Calculated properties

cubic BAs (F-43m), Si on As's site, in its lowest form at each charge
functional: DD-r2SCAN
remark: not checked against measurements
relaxation volume (charge -1, Fermi level at the valence band top): -2.0 Å³
relaxation volume (charge -1, Fermi level at the conduction band bottom): -1.0 Å³
slope of the formation energy with tensile biaxial strain in the (001) plane (charge -1, Fermi level at the valence band top): 29 meV/%
slope of the formation energy with tensile strain under uniaxial stress along [110] (charge -1, Fermi level at the valence band top): 14 meV/%

a-InGaZnO (In:Ga:Zn = 5:1:6), O atom (bonded to 3 In and 1 Zn; 2.44 Å from the defect) at an O vacancy holding two H (charge 0; as two H on metals; the missing O was bonded to 1 In and 3 Zn; nearest metals Zn at 1.9 Å, Zn at 1.9 Å, In at 2.1 Å, Zn at 2.2 Å and In at 3.6 Å)
functional: r2SCAN
remark: not checked against measurements; a learned potential made the glass; with the core hole its sign may differ
initial-state O 1s binding-energy shift (relative to its element's mean in the defect-free film): 0.10 eV
initial-state O 1s binding-energy shift (relative to the same atom without the defect): -0.31 eV

Co(CO)<sub>2</sub>⁺ + SiCl<sub>3</sub> dissociation channel of isolated Co(SiCl<sub>3</sub>)(CO)<sub>2</sub>⁺
functional: ωB97M-V//ωB97X-D3(BJ)
remark: not checked against measurements
dissociation energy at 0 K: 1.79 eV

Ni(Me-amd)2 adsorbed on Ni-terminated δ-Ni2Si(100) (axes b < a < c), Me-amd: N,N'-dimethylacetamidinate
functional: detailed balance with unit sticking on optB88-vdW//rev-vdW-DF2
remark: the same calculation in rev-vdW-DF2 missed its lab check on binding energies
log10 of the desorption rate constant in s⁻¹ (200 °C): -24.4
log10 of the desorption rate constant in s⁻¹ (300 °C): -16.4
log10 of the desorption rate constant in s⁻¹ (400 °C): -10.8

YAl3N4 (Cm), Ni on Al's site, an ordered alloy, on the 2a site with 4 N neighbours at a mean 1.96 Å
functional: HSE06
remark: the carriers may be the host's own; a charge may not be stable; this method missed its lab check
highest stable charge: 4 e

polar dissociation of an isolated BFCl<sub>2</sub> molecule to BFCl⁺ and Cl⁻ by electron impact
functional: PBE0-D3(BJ)//ωB97X-D3(BJ)
remark: not checked against measurements
thermochemical threshold energy at 0 K: 9.55 eV

amorphous Al<sub>2</sub>O<sub>3</sub> with 7.2×10¹⁴ OH/cm², reaction [C5H7O2]* + Ru(tmm)(CO)3 → [C5H7O2]Ru(tmm)(CO)2* + CO (Ru(tmm)(CO)3 = tricarbonyl(trimethylenemethane)ruthenium) at a full inhibitor layer of acetylacetone (enol) (bound by Hacac + OH* → C5H7O2* + H2O; 3.6 per nm²), simulation cell cross-section 1.11 nm²
functional: r2SCAN+rVV10
remark: an unconfirmed saddle; one patch of a glass that a learned potential made; the slab has a lower form
Bader charge of the reacting O atom at the transition state: -1.21 e
Bader charge of the reacting Ru atom at the transition state: 0.89 e
Bader charge of the reacting C atom at the transition state: 1.14 e

the aqueous cleavage of the Si-N bond of Si(NH2)2-NH in the ring Si(NH2)2NH(SiH2NH)3 (a cluster model of silicon nitride) by HF, 3 further explicit waters, etchant at 1 mol/L, associative path
functional: B3LYP-D4/C-PCM
remark: this method missed its lab check; probably overstates the barrier, as another protonated group would leave first; ωB97M-V's Si-N barriers are far below those from measured etch rates
Gibbs energy rise at 25 °C (between the two points that set ωB97M-V's barrier): 53.8 kJ/mol

isolated neutral H–P atom pair, classical trajectories on the repulsive branch of the lowest potential curve found, at the stated c.m. energy
functional: scalar-relativistic LDA
remark: not checked against measurements
momentum-transfer cross section (at 100 eV): 0.723 Å²
momentum-transfer cross section (at 300 eV): 0.267 Å²
momentum-transfer cross section (at 1000 eV): 0.0735 Å²
momentum-transfer cross section (at 3000 eV): 0.0186 Å²

Mo(110)-(2×1)-O (θ = 1/2, 3-fold hollow sites), N atom (bonded to H and 2 C) of intact adsorbed imidazole, surface coverage 0.89 nm⁻²
functional: PBEsol ΔSCF on r2SCAN+rVV10 geometries
remark: not checked against measurements; at best metastable, as a reacted form is lower
core-level N 1s binding-energy shift (relative to N bonded to H and 2 C in gaseous imidazole, after adding the adsorbate-free surface's work function): -0.41 eV

clean Ta(110) single-crystal surface, ordered monolayer of the carboxylic acid C5H10O2 (R-COOH → RCOO* + ½ H2, R = butyl), packing density 3.72 molecules/nm², 2 per supercell
functional: optB88-vdW on rev-vdW-DF2 geometries
remark: not checked against measurements; noisy by about 0.05 eV
work function of the uncoated surface: 4.99 eV

OH-terminated SiO<sub>2</sub>(101) (α-cristobalite, single silanols, 4.9 OH nm⁻²), etch step (*O)2SiF2 + MeOH(g) → (*O)SiF2(OCH3) + *OH (MeOH breaking the Si-O back bond; once the site has reacted with 1 HF), supercell cross-section 1.63 nm²
functional: r2SCAN+rVV10
Si-O distance at the transition state (a bond that the reaction forms): 1.72 Å
O-H distance at the transition state (a bond that the reaction forms): 1.23 Å
O-H distance at the transition state (a bond that the reaction breaks): 1.20 Å
Si-O distance at the transition state (a bond that the reaction breaks): 1.87 Å
lower bound on the transition state's imaginary frequency: 1058 cm-1

a-InGaZnO (In:Ga:Zn = 1:3:6), Zn atom (neighbours O at 1.95, 1.99, 2.09, 2.13 and 2.43 Å; nearest metal Zn at 2.95 Å; 2.4 Å from the defect) at interstitial H (charge 0; as H on metal; nearest metals Zn at 1.8 Å, Zn at 2.4 Å, Ga at 2.7 Å, Ga at 2.8 Å and In at 3.3 Å)
functional: HSE06 on r2SCAN geometries
remark: a learned potential made the glass; the structure isn't a minimum in HSE06; the isotropic part lacks core polarization; this form is never the stable one in HSE06
isotropic ⁶⁷Zn hyperfine coupling: -13.3 MHz
principal ⁶⁷Zn hyperfine value (smallest in size): -12.2 MHz
principal ⁶⁷Zn hyperfine value (middle in size): -13.4 MHz
principal ⁶⁷Zn hyperfine value (largest in size): -14.2 MHz

gas-phase dissociation Hf(CF3)(OMe)3⁻ → Hf(OMe)3 + CF3⁻
functional: ωB97M-V//ωB97X-D3(BJ)
remark: not checked against measurements; the ion is at best metastable; a dipole-bound anion wouldn't show in this basis
dissociation energy at 0 K: 1.79 eV

third transition state in the aqueous cleavage of the Ge-Si bond of Ge(OSiH3)3-SiH3 (a cluster model of SiGe under its native oxide) by OH⁻, 3 further explicit waters, etchant at 1 mol/L, associative path; at this point: H transfer
functional: ωB97M-V/SMD//B3LYP-D4
intrinsic atomic orbital charge on the central Ge: 1.75 e
intrinsic atomic orbital charge on the leaving Si: -0.10 e

InGaZnO4 (P2/m), interstitial O next to interstitial O, with its cations ordered, in its lowest form at each charge
functional: r2SCAN
remark: not checked against measurements
lowest principal value of the elastic dipole (positive if it expands the crystal) (charge -2, Fermi level at the valence band top): 9.4 eV
middle principal value of the elastic dipole (positive if it expands the crystal) (charge -2, Fermi level at the valence band top): 21.2 eV
highest principal value of the elastic dipole (positive if it expands the crystal) (charge -2, Fermi level at the valence band top): 22.2 eV